Compound & Space group & System & Method & Result \\
\hline
Fe$_3$Ni$_2$ & #123 & - & r²SCAN, at 300 K with vibrations & volume at 300 K with vibrations by r2SCAN 11.48 Å³ per atom \\
Co$_3$Mn$_5$ & #65 & - & r²SCAN+DMFT at 600 K with a fixed double counting & daylight transmittance of a metal's 10 nm film by DMFT 18 %; paramagnet's gap in DMFT's optics 0.0 eV; weight of the conductivity under 0.5 eV by DMFT, as a share of the bands' 46 %; absorption coefficient at 5000 nm by DMFT 30.9 per μm; reflectance at 5000 nm by DMFT 85 %; solar absorptance of a flat surface by DMFT 31.4 % \\
Cd3BeO4 & I-42m & temperature: 300 & PBEsol & lattice thermal conductivity along c at 300 K by the Boltzmann equation in PBEsol 5.02 W/(m K) \\
HoMg2Co9 & R-3m & (01-15) surface & r2SCAN & work function 3.7 eV \\
AsCoS(100) surface & #198 & non-spin-polarized & r2SCAN & ionization potential 5.3 eV \\
AlB$_4$Cr$_3$ & #47 & - & r2SCAN & mean absorption of a small sphere in water from 400 to 700 nm 13.5 μm² per μm³ \\
Sn$_2$Te$_5$ & #12 & - & r2SCAN & energy of formation -0.1 eV per atom \\
O$_{12}$WY$_6$ & #148 & - & r2SCAN & electronic permittivity by r2SCAN 4.21 \\
Co$_2$Ge$_2$Nd & #139 & - & PBEsol & bulk modulus 135 GPa \\
Sc3SiS2 & Immm & - & PBEsol & shear modulus 64 GPa; Young's modulus 157 GPa \\
CsCl-type CaPd & - & - & HSE06, intrinsic part, bands filled at 300 K & spin Hall conductivity in HSE06 98 ħ/e S/cm; spin Hall conductivity in HSE06 with the spin along its own flow 0 ħ/e S/cm \\
ReTe$_2$ & #2 & - & Boltzmann equation in r²SCAN+rVV10 & share of the lattice thermal conductivity that is tunnelling between modes at 300 K by the Boltzmann equation in r2SCAN 0.49 %; ratio of the best direction's lattice thermal conductivity to the worst's at 300 K by the Boltzmann equation in r2SCAN 12.52; lattice thermal conductivity in its worst direction at 300 K by the Boltzmann equation in r2SCAN 1.87 W/(m K); mean width of the phonons, as a share of their frequency, at 300 K by the Boltzmann equation in r2SCAN 0.36 %; mean lattice thermal conductivity at 300 K by the Boltzmann equation in r2SCAN 15.29 W/(m K) \\